First-principles data

titanium monosilicide, (010)-oriented film, about 12 Å thick, with Zr for the outermost Ti; PW91; mean density of states in a window of roughly ±0.2 eV centred on E<sub>F</sub>: 0.668 states/eV per atom
cobalt, (111)-oriented film, about 8 Å thick, with Pd for the outermost Co; GGA-PBEsol; mean density of states in a window of roughly ±0.2 eV centred on E<sub>F</sub>: 0.864 states/eV per atom; spin polarisation of the electronic states near the Fermi level: -54.33 %; highest spin magnetic moment among all atomic sites: 1.813 μ_B
WSiC<sub>2</sub> in R3m, (11-20) surface plane, 4.6 Å film; WC; mean density of states in a window of roughly ±0.2 eV centred on E<sub>F</sub>: 0.432 states/eV per atom
L10 NiFe in P4/mmm; WC; mean density of states in a window of roughly ±0.2 eV centred on E<sub>F</sub>: 0.640 states/eV per atom; average Fermi velocity: 4.554 10⁵ m/s; spin polarisation of the electronic states near the Fermi level: -25.76 %; highest spin magnetic moment among all atomic sites: 2.535 μ_B; vs experiment: Fe0.5Ni0.5 (alloy, Fm-3m): ordered moment 2.54 μB (single crystal, for Fe, 300 K, disordered, neutron scattering)
ZrSnSe<sub>4</sub> in C2/m, 2D form, 1 layer; LDA; mean density of states in a window of roughly ±0.2 eV centred on E<sub>F</sub>: 0.218 states/eV per atom
tin, (100)-oriented film, about 9 Å thick, with Si for the outermost Sn; GGA-PBE; mean density of states in a window of roughly ±0.2 eV centred on E<sub>F</sub>: 0.620 states/eV per atom
BaMgSi in P4/nmm; r²SCAN; mean density of states in a window of roughly ±0.2 eV centred on E<sub>F</sub>: 0.094 states/eV per atom
Mo in Im-3m, (001) surface, 15.8 Å film; optB88-vdW; mean density of states in a window of roughly ±0.2 eV centred on E<sub>F</sub>: 0.832 states/eV per atom
ZrCuSiAs in P4/nmm; r²SCAN; mean density of states in a window of roughly ±0.2 eV centred on E<sub>F</sub>: 0.169 states/eV per atom
Heusler Co<sub>2</sub>MnSi, (110) surface plane, 7.9 Å film; r²SCAN; mean density of states in a window of roughly ±0.2 eV centred on E<sub>F</sub>: 0.467 states/eV per atom; spin polarisation of the electronic states near the Fermi level: 27.74 %; highest spin magnetic moment among all atomic sites: 3.595 μ_B
ordered Zr<sub>0.5</sub>Ti<sub>0.5</sub>Si<sub>2</sub> in Amm2, (010) surface plane, 7.1 Å film; optB88-vdW; mean density of states in a window of roughly ±0.2 eV centred on E<sub>F</sub>: 0.639 states/eV per atom
ScCu2N2Cl in P-6m2; GGA-PBEsol; mean density of states in a window of roughly ±0.2 eV centred on E<sub>F</sub>: 0.905 states/eV per atom; G<sub>H</sub>: 48.21 GPa; E<sub>VRH</sub>: 129.3 GPa; elastic stiffness constant C<sub>11</sub>: 198.4 GPa; elastic stiffness constant C<sub>12</sub>: 90.88 GPa; elastic stiffness constant C<sub>13</sub>: 93.51 GPa